{"compound": "Al diffusion along the Σ5 (001) twist grain boundary in fcc Ir", "method": "GGA-PBEsol", "remark": "the same calculation in r2SCAN missed its lab check", "activation energy including any defect formation (along [310]) [eV]": 2.47, "activation energy including any defect formation (along [-130]) [eV]": 2.48, "activation energy in the easiest direction minus the bulk's [eV]": -1.98, "activation energy in the easiest direction minus the bulk's, plus the segregation energy [eV]": -2.23}